{"formula": "Pt₁₄FeMo", "sg": "P4/mmm", "case": "neutral molybdenum-on-platinum antisite (MoPt) (site 3 of 5), 32-atom supercell, elemental reference states", "xc": "GGA-PBEsol", "formation energy E_f [eV]": -1.04}
{"formula": "ordered In₀.₃₇₅Ga₀.₂₅Al₀.₃₇₅As", "sg": "Cm", "case": "neutral gallium-on-indium antisite (GaIn) (site 3 of 3), 48-atom supercell, elemental reference states", "xc": "r²SCAN", "formation energy E_f [eV]": -0.27}
{"formula": "GaAl3N3As", "sg": "P3m1", "case": "neutral N vacancy (next to 1 Al and 3 Ga), 32-atom cell, from the pure elements", "xc": "DFT-LDA", "remark": "doubtful: it includes the strain energy of another functional's geometry", "formation energy E_f [eV]": 3.70}
{"formula": "AlGa₂BAs₄", "sg": "Cm", "case": "neutral aluminum-on-boron antisite (AlB), 48-atom supercell, elemental reference states", "xc": "r2SCAN+D4", "formation energy E_f [eV]": -1.84}
{"formula": "In₃La₅", "sg": "C2/c", "case": "neutral indium-site vacancy (VIn) (next to 2 In and 8 La), lanthanum-rich, 32 atoms/cell", "xc": "HSE", "remark": "doubtful: it includes the strain energy of another functional's geometry", "formation energy E_f [eV]": 0.76}
{"formula": "W₃NbSe₆Te₂", "sg": "P3m1", "case": "neutral niobium-on-tellurium antisite (NbTe) (site 1 of 2), 36-atom supercell, elemental reference states", "xc": "SevenNet-0 (machine-learned potential)", "remark": "doubtful: it includes the strain energy of another functional's geometry", "formation energy E_f [eV]": 2.36}
{"formula": "CuIr₂Sc₄Mg", "sg": "R3̄m", "case": "neutral copper-on-iridium antisite (CuIr), 32-atom supercell, elemental reference states", "xc": "GGA-PBEsol", "formation energy E_f [eV]": 1.68}
{"formula": "cubic SrTiO3", "sg": "Pm-3m", "case": "neutral O vacancy, 40-atom cell, from the pure elements", "xc": "GGA-PBEsol", "remark": "doubtful", "formation energy E_f [eV]": 5.35}
{"formula": "Sc₂YS₃", "sg": "P3̄m1", "case": "neutral yttrium-site vacancy (VY), 24-atom supercell, elemental reference states", "xc": "HSE", "remark": "doubtful: it includes the strain energy of another functional's geometry", "formation energy E_f [eV]": 0.75}
{"formula": "Mg4LaZn8", "sg": "C2/m", "case": "neutral Zn vacancy (site 2 of 4), 26-atom cell, from the pure elements", "xc": "GGA-PBEsol", "formation energy E_f [eV]": 1.10}
{"formula": "Ba6AgN", "sg": "R-3", "case": "neutral C interstitial, 32-atom cell, from the pure elements", "xc": "r²SCAN", "formation energy E_f [eV]": -0.25}
{"formula": "ZnAu₉Mg₂", "sg": "P4/mmm", "case": "neutral gold-site vacancy (VAu) (site 1 of 4), 24-atom supercell, elemental reference states", "xc": "BEEF-vdW", "remark": "doubtful: it includes the strain energy of another functional's geometry", "formation energy E_f [eV]": -0.04}